Simulation summary

At the r2SCAN+rVV10 level, a free-standing (111) film of 3 cation layers cut from cubic P-43m ZrO2 (bare, held to its symmetry) (remark: not checked against measurements; keeps its phase only while its symmetry is held; the k-mesh can miss a band edge) shows an ionisation potential referenced to the higher of the two faces' vacuum levels of 7.06 eV, a surface ionization potential on the side where the vacuum level lies lower of 7.01 eV, an electron affinity (E_vac − EC), higher-E_vac face of 2.86 eV, an electron affinity Eea of the termination with the lower vacuum energy of 2.81 eV and a calculated band gap (counting any surface states) of 4.20 eV.

According to HSE06 on r2SCAN+rVV10 geometries, a free-standing (111) film of 2 cation layers cut from polar orthorhombic (Pca21) HfO2 (polar axis c, bare) (remark: this method missed its lab check; the k-mesh can miss a band edge) has a depth of the bulk valence band maximum below the vacuum level of the positive polar face of 7.61 eV and an ionization energy (IE) from the bulk VBM at the face with negative polarization charge of 8.49 eV.